DFT results

[HSE06 on r²SCAN+rVV10 geometries] Ca-substituted polar orthorhombic HfO2 with Ca on 6.25% of cation sites and 3.12% of the O sites vacant to compensate it, in-plane lattice fixed to the polar phase's (001) plane at 0% biaxial strain, most stable orientation of this phase, one Hf30Ca2O62 special quasirandom structure (remark: not checked against measurements): calculated band gap (counting any defect levels) = 5.15 eV
[DFT (PBEsol)] Mo at the coincidence interface of Rh(111) with Ta-terminated WC-type TaN(0001), one solute atom per 1.00 nm², matched at 16:13 surface cells, rotated by 13.9°, TaN strained by 1.5% and 1.5% (remark: not checked against measurements; an idealized interface, with no sites tried inside the TaN): segregation energy from a substitutional site in bulk Rh (negative if bound) (most stable site) = 0.15 eV
[HSE06 on r²SCAN geometries] a-InGaZnO (In:Ga:Zn = 1:3:2), In atom (with a share of the trapped electrons; neighbours O at 2.05, 2.19 and 2.27 Å; nearest metal In at 2.91 Å; 1.8 Å from the defect) at an O vacancy with one H 2.5 Å away (charge -1; as H on metal; the missing O was bonded to 2 In, 1 Ga and 1 Zn; the metals nearest to the vacant site are In at 1.8 Å, In at 1.9 Å, Ga at 2.3 Å, Zn at 2.5 Å and Zn at 3.7 Å) (remark: such values missed their lab check, which had only other elements; a learned potential made the glass; metals trap two of the electrons, and in HSE06 such forms are almost never as stable as charge +1): quadrupole coupling C_Q of ¹¹⁵In = -383 MHz, field-gradient asymmetry η = 0.67
[r2SCAN meta-GGA] amorphous In-Ga-O with In:Ga = 1:2, Ga atom (bonded to 5 O at 1.87 to 2.10 Å), quenched, defect-free, sample ID 7 (remark: such values missed their lab check; a learned potential made the glass): quadrupole coupling C_Q of ⁷¹Ga = -20.9 MHz, field-gradient asymmetry η = 0.25
[harmonic transition-state theory on r²SCAN+rVV10//rev-vdW-DF2] the reaction SiH3N(CH3)2* → SiH2N(CH3)2* + H* on Si-terminated IrSi(011) (axes b < a < c) precovered with 3.8 PF3 per nm², 1.57 nm² cell (remark: the same calculation in rev-vdW-DF2 missed its lab check on clean surfaces' barriers; the layer rearranges into a higher form than its reference, and a lower one may exist; may be too fast, as any rise to the separated fragments isn't counted): log10 of the forward rate constant in s⁻¹ (200 °C) = 8.4, log10 of the forward rate constant in s⁻¹ (300 °C) = 9.1, log10 of the forward rate constant in s⁻¹ (400 °C) = 9.6
[finite-field PBEsol] a-InGaZnO4 terminated by OH at an areal density of 6.9 nm⁻², those unreacted O-H bonds that were held in place (5 per cell) around the step O-H* + O-Si(SiCl3)Cl2* → (O)2Si(SiCl3)Cl* + HCl (earlier: Si2Cl6 binds at O-H and loses Cl as HCl; SiCl3 = trichlorosilyl), 1.2 nm² per periodic cell (remark: not checked against measurements; one small patch, and a learned potential made the glass; another conformer than in r2SCAN+rVV10; the product may have lower forms; each bond is taken as a local mode): summed infrared intensity of their stretches (after the step, field normal to the surface) = 192 km/mol
[transition-state theory on RPBE//r²SCAN+rVV10] α-cristobalite SiO2(101) with a single-silanol density of 4.9 nm⁻², reaction O-GaMe2* + N2O → O-GaMe(OMe)* + N2 (oxidant's insertion; following O-H* + GaMe3 → O-GaMe2* + CH4; the grafted Ga is bonded to one O and one OH of the surface), A_cell = 1.63 nm² (remark: not checked against measurements): log10 of the rate of crossing the barrier in s⁻¹ (from the gas at 1 Torr, per free site, 100 °C) = -26.3, log10 of the rate of crossing the barrier in s⁻¹ (from the gas at 1 Torr, per free site, 200 °C) = -20.1, log10 of the rate of crossing the barrier in s⁻¹ (from the gas at 1 Torr, per free site, 300 °C) = -16.0, log10 of the rate of crossing the barrier in s⁻¹ (from the gas at 1 Torr, per free site, 400 °C) = -13.1
[HSE06 on r²SCAN geometries] amorphous In-Zn-O with In:Zn = 1:1, O atom (bonded to 2 In and 1 Zn; 3.55 Å from the defect) at an O vacancy with one H 4.1 Å away (charge -1; as H on metal; the missing O was bonded to 2 In and 2 Zn; the metals nearest to the vacant site are Zn at 1.6 Å, In at 1.8 Å, In at 2.5 Å, In at 3.1 Å and Zn at 3.3 Å) (remark: such values missed their lab check; a learned potential made the glass; metals trap two of the electrons, and in HSE06 such forms are almost never as stable as charge +1): quadrupole coupling C_Q of ¹⁷O = 4.61 MHz
[r²SCAN+rVV10//rev-vdW-DF2] HCO* on O-precovered Ru(10-15), 8.9 O nm⁻², slab cell with a surface area of 1.35 nm² (remark: the same calculation in rev-vdW-DF2 missed its lab check on clean surfaces; the layer rearranges into a higher form than its reference, and a lower one may exist; the search may have missed a lower arrangement of the layer): formation energy (against CH4(g), H2O(g) and H2(g)) = 1.74 eV, change in adsorption energy from the clean surface (positive if weaker) = 1.09 eV
[r²SCAN+rVV10] isolated slab of 6 cation layers cleaved from bulk rutile TiO2 (P42/mnm) along the (110) plane, 1 Al_Ti and 1 H_i in a bare 2×1 cell of 38 Å², dopants in the first cation layer (remark: not checked against measurements): mean change on doping in the bond vectors of cation layer 1 (counted from the face near the dopants) = 0.16 Å, mean change on doping in the bond vectors of cation layer 2 (counted from the face near the dopants) = 0.08 Å, mean change on doping in the bond vectors of cation layer 3 (counted from the face near the dopants) = 0.04 Å, mean change on doping in the bond vectors of cation layer 4 (counted from the face near the dopants) = 0.02 Å, mean change on doping in the bond vectors of cation layer 5 (counted from the face near the dopants) = 0.01 Å, mean change on doping in the bond vectors of cation layer 6 (counted from the face near the dopants) = 0.00 Å
[r²SCAN+rVV10] Ir(001) top electrode / P4mm PbTiO3(001) / SrO-terminated SrRuO3(001) bottom electrode stack under short-circuit conditions, 17 cation planes thick, ending in TiO2, cubic perovskite SrRuO3 and fcc Ir strained to fit the film, abrupt single-domain model, polarized away from the top interface, reached by spontaneous reversal from the opposite polarity, planes counted from the interface that the polarization points away from (remark: not checked against measurements): density of states at the Fermi level in cation plane 13 = 0.19 per eV per cation, density of states at the Fermi level in cation plane 14 = 0.0037 per eV per cation, density of states at the Fermi level in cation plane 15 = 0.43 per eV per cation, density of states at the Fermi level in cation plane 16 = 0.0054 per eV per cation, density of states at the Fermi level in cation plane 17 = 0.38 per eV per cation
[HISS] substitutional hydrogen on an oxygen site, H_O, in amorphous indium tin zinc oxide (In:Sn:Zn = 4:1:1), site-averaged, EF at the CBM, relative to ½O2 and ½H2 (remark: a learned potential made the glass; not checked against measurements): formation energy (charge +1) = 3.08 eV
[DFT (PBEsol)] scandium-containing Σ = 7 (321)[-111] symmetrical tilt boundary in body-centred cubic Mo, boundary loaded with 1.08 solute atoms per nm² (remark: the same calculation in r2SCAN missed its lab check): segregation energy from its most stable site in bulk Mo (negative if bound) (most stable site) = -0.69 eV
[harmonic transition-state theory on rev-vdW-DF2] I loss from AlI3* to give AlI2* and I* on the Al-terminated (110) facet of Al3Ti already carrying 8.6 Br adatoms per nm², slab cell with a surface area of 1.4 nm² (remark: this method missed its lab check on clean surfaces' barriers; the surface itself rearranges; the layer rearranges into a lower form than its reference; an adsorbed state may be short-lived; it may split as it lands; the layer has a lower arrangement that the search missed; counts from the reactant's rearranged layer; the top may be too high, as its layer is in a higher form than the reactant's; may include a further rebuilding of the surface; may be too fast, as any rise to the separated fragments isn't counted): log10 of the forward rate constant in s⁻¹ (200 °C) = -4.8, log10 of the forward rate constant in s⁻¹ (300 °C) = -1.9, log10 of the forward rate constant in s⁻¹ (400 °C) = 0.2
[B3LYP-D4/C-PCM] Ti–O bond cleavage in Ti(OH)3-OTi(OH)3 (a cluster model of TiO2) by H2O2 in aqueous solution with the reagent's O–O bond left intact, 3 added explicit waters, c(etchant) = 1 mol/L, via initial addition of the new group to the metal (remark: this method missed its lab check; the metal has fewer neighbors than in many solids, so may react far more easily than its film; the metal may hold too few waters; ωB97M-V's barriers on metals are below measured ones; forms with a further bridge, which can be much lower, were left out): Gibbs energy rise at 25 °C (between the two points that set ωB97M-V's barrier) = 53.1 kJ/mol
[HISS] gallium(III) phosphide (GaP), P-on-Ga antisite defect (P_Ga), total magnetic moment 0 μB for q = 0 and 1 μB for q = -1 (remark: this method missed its lab check): transition level above valence band (0/-1) = 2.26 eV, transition level below conduction band (0/-1) = 0.28 eV